1. Co₂PtTe₆(10-10) (space group P-31m, #162), slab thickness = 11.6 Å: BEEF-vdW average DOS within approximately ±0.2 eV of the Fermi level 0.648 states/eV per atom